Q: What does r2SCAN give for the zirconium aluminum arsenide Zr2AlAs [Amm2]?
A: The ε″ (interband, 0.5 eV) is 72, the ε″ (interband, 0.75 eV) is 46, the ε″ (interband, 1 eV) is 35, the ε″ (interband, 1.25 eV) is 25, the ε″ (interband, 1.5 eV) is 22 and the ε″ (interband, 2 eV) is 16.

Q: What does r²SCAN shifted to the HSE06 gap give for RbSmP4O12 [C2/c] (remark: 4f levels left out)?
A: The lowest photon energy with direct absorption coefficient α_dir ≥ 1 μm⁻¹ is 8.06 eV, the calculated absorption onset energy minus bandgap is 0.63 eV, the lowest photon energy with direct absorption coefficient α_dir ≥ 10 μm⁻¹ is 8.78 eV, the 589 nm absorption coefficient due to k-conserving transitions is 0.00 per μm and the photovoltaic efficiency limit of a 0.5 μm film from direct optical transitions is 0.0 %.